Calculated properties

- intermetallic K$_{2}$AgAu$_{2}$ [Cmce]: r2SCAN+rVV10 theoretical band gap 0.0 eV